First-principles data

Q: What does r2SCAN give for Ca3Ni2As3 (Cmcm)?
A: The density of states at the Fermi level is 0.46 per eV per atom.

Task: estimate the r2SCAN result for ZrNb5C5 (C2/m).
Answer: density of states at the Fermi level 0.33 per eV per atom

Q: What does r2SCAN give for SrCaGa2Sn2 (P6_3/mmc)?
A: The density of states at the Fermi level is 0.24 per eV per atom.

Task: estimate the r2SCAN result for CaCu4Ag8 (I4/mmm).
Answer: density of states at the Fermi level 0.29 per eV per atom